Simulation summary

N4Sc3Ti in Pm-3m (in the YSc3N4 lattice) was studied in SevenNet-0 (machine-learned potential), where its Hill-averaged shear modulus G_H equals 80.56 GPa, its modulus of elasticity (Hill average) equals 201.5 GPa, its elastic tensor component C11 equals 211.8 GPa, its elastic tensor component C12 equals 96.19 GPa and its elastic tensor component C44 equals 100.6 GPa. MoSTe in F-43m was studied in PET-OMat-S (machine-learned potential), where its Hill-averaged shear modulus G_H equals 19.46 GPa, its modulus of elasticity (Hill average) equals 52.99 GPa, its elastic tensor component C11 equals 81.36 GPa, its elastic tensor component C12 equals 54.92 GPa, its elastic tensor component C44 equals 25.22 GPa and its polycrystalline Poisson's ratio ν (Hill average) equals 0.361. Within MACE-MPA-0 (machine-learned potential), Pt2GeSi in Pmc21 is found to have a Hill-averaged shear modulus G_H of 52.47 GPa, a modulus of elasticity (Hill average) of 142.4 GPa, a polycrystalline Poisson's ratio ν (Hill average) of 0.357, a longitudinal wave speed c_L in a polycrystal of 4.303 km/s, a polycrystalline transverse sound velocity of 2.027 km/s and a Debye temperature (elastic) of 269.8 K. Y4PTe3 in Pm-3m was studied in PBE, where its Hill-averaged shear modulus G_H equals 32.26 GPa, its modulus of elasticity (Hill average) equals 83.47 GPa, its elastic tensor component C11 equals 167.2 GPa, its elastic tensor component C12 equals 17.52 GPa and its elastic tensor component C44 equals 16.87 GPa. Within rev-vdW-DF2, rocksalt germanium monosulfide in Fm-3m is found to have a Hill-averaged shear modulus G_H of 50.45 GPa, a modulus of elasticity (Hill average) of 120.6 GPa, a ΔE relative to Pnma of 44.77 meV/atom, a polycrystalline Poisson's ratio ν (Hill average) of 0.196, a longitudinal wave speed c_L in a polycrystal of 5.511 km/s and a polycrystalline transverse sound velocity of 3.390 km/s. Al6AsSb5 in P3m1 was studied in SevenNet-0 (machine-learned potential), where its Hill-averaged shear modulus G_H equals 19.06 GPa, its modulus of elasticity (Hill average) equals 50.91 GPa, its elastic tensor component C11 equals 78.18 GPa, its elastic tensor component C12 equals 38.26 GPa, its elastic tensor component C13 equals 36.77 GPa and its elastic tensor component C33 equals 84.55 GPa. Mg3S5SeSn3 in P3m1 was studied in PET-OMAD-S (machine-learned potential), where its Hill-averaged shear modulus G_H equals 33.91 GPa, its modulus of elasticity (Hill average) equals 86.45 GPa, its elastic tensor component C11 equals 97.45 GPa, its elastic tensor component C12 equals 37.33 GPa, its elastic tensor component C13 equals 49.36 GPa and its elastic tensor component C33 equals 112.7 GPa. Within LDA, 4H-silicon in P6_3/mmc is found to have a Hill-averaged shear modulus G_H of 65.10 GPa, a modulus of elasticity (Hill average) of 159.6 GPa, an elastic tensor component C11 of 192.8 GPa, an elastic tensor component C12 of 56.25 GPa and an elastic tensor component C13 of 40.44 GPa. When Si (Fd-3m) is measured, the shear modulus is 64.1 GPa and the Young's modulus is 169 GPa (along cantilever length). Within PET-OMat-S (machine-learned potential), Hf4CN2 in Cccm is found to have a Hill-averaged shear modulus G_H of 129.4 GPa, a modulus of elasticity (Hill average) of 323.7 GPa, a maximum phonon frequency at Γ (simulation cell) of 634.7 cm⁻¹ and an energy relative to the I-4m2 ordering of 0.408 meV/atom. Within MACE-MPA-0 (machine-learned potential), Co3Ni8Pt in C2/m is found to have a Hill-averaged shear modulus G_H of 107.3 GPa and a modulus of elasticity (Hill average) of 277.2 GPa. Within SevenNet-0 (machine-learned potential), InGa2AlS6 in Cm (remark: doubtful: it relaxed to a cell whose proportions differ from the given one's by over 8%) is found to have a Hill-averaged shear modulus G_H of 10.75 GPa, a modulus of elasticity (Hill average) of 26.74 GPa, a polycrystalline Poisson's ratio ν (Hill average) of 0.244, a longitudinal wave speed c_L in a polycrystal of 3.100 km/s, a polycrystalline transverse sound velocity of 1.804 km/s and a Debye temperature (elastic) of 207.1 K. CdHgS4Zn2 in Cm was studied in PET-MAD-S 1.6 (machine-learned potential), where its Hill-averaged shear modulus G_H equals 20.75 GPa, its modulus of elasticity (Hill average) equals 56.13 GPa, its polycrystalline Poisson's ratio ν (Hill average) equals 0.353, its longitudinal wave speed c_L in a polycrystal equals 4.158 km/s, its polycrystalline transverse sound velocity equals 1.984 km/s and its Debye temperature (elastic) equals 235.2 K. cadmium(II) chloride in R-3m was studied in PBE+D3(BJ), where its Hill-averaged shear modulus G_H equals 10.30 GPa, its modulus of elasticity (Hill average) equals 26.71 GPa, its elastic tensor component C11 equals 54.57 GPa, its elastic tensor component C12 equals 21.44 GPa and its elastic tensor component C13 equals 11.41 GPa. chalcopyrite silver gallium telluride was studied in PBEsol, where its Hill-averaged shear modulus G_H equals 18.12 GPa, its modulus of elasticity (Hill average) equals 48.41 GPa, its elastic tensor component C11 equals 65.69 GPa, its elastic tensor component C12 equals 41.67 GPa and its elastic tensor component C13 equals 41.48 GPa. As2HgK4 in R-3m was studied in PBEsol, where its Hill-averaged shear modulus G_H equals 8.03 GPa, its modulus of elasticity (Hill average) equals 20.68 GPa, its elastic tensor component C11 equals 28.85 GPa, its elastic tensor component C12 equals 9.33 GPa and its elastic tensor component C13 equals 7.57 GPa. GeSi7 in P-43m (in the SnSi7 lattice) was studied in GFN1-xTB (tight binding), where its Hill-averaged shear modulus G_H equals 43.61 GPa, its modulus of elasticity (Hill average) equals 106.8 GPa, its elastic tensor component C11 equals 108.5 GPa, its elastic tensor component C12 equals 42.59 GPa and its elastic tensor component C44 equals 52.62 GPa.